Task: estimate the vdW-DF3-opt1 result for ordered LaCuGe$_{0.5}$Sn$_{0.5}$ (space group P-6m2) (remark: doubtful).
Answer: density of electronic states g(E) within roughly 0.2 eV on either side of the Fermi level 0.489 states/eV per atom

Q: What does SG4 give for the neutral Mo vacancy (VMo) in Cr$_5$Mo$_4$ (space group I4/mmm) (27-atom cell, Mo-rich growth conditions) (remark: doubtful: it includes the strain energy of another functional's geometry)?
A: The energy of formation is 3.2 eV.

Task: estimate the SCAN+rVV10 result for LuH$_2$O$_2$Cl (space group P2$_1$/m).
Answer: calculated electronic band gap 5.3 eV

Task: estimate the DFT-LDA result for P substituting for C in CsCuC2 (space group P42/mmc) (1 in 16).
Answer: total magnetic moment per cell 0.943 μB and highest spin moment of any atom 0.188 μB

Task: estimate the r2SCAN meta-GGA result for substitutional Ag on the Cu site (AgCu) (site 2 of 2) in Ga$_3$Cu$_3$SiSe$_8$ (space group P-4) (substituted fraction x = 1/6).
Answer: calculated widest band gap in the vicinity of the Fermi level 1.202 eV and calculated ε(lowest unoccupied) − ε(highest occupied) 1.202 eV

Q: What does DFT (PBEsol) give for W$_2$Ta$_3$C$_5$ (space group Immm)?
A: The volume is 11 A^3/atom.

Task: estimate the GAM result for the (010) surface of GaAl4PAs4 (space group Cm) (4.0 Å film).
Answer: calculated E$_g$ (direct) 2.196 eV

Q: What does r2SCAN meta-GGA give for substitutional Al on the Ge site (Al$_\text{Ge}$) in IrV$_6$Ge (space group Pm-3) (substituted fraction x = 1/4)?
A: The density of electronic states g(E) within roughly 0.4 eV on either side of the Fermi level is 0.929 states/eV per atom.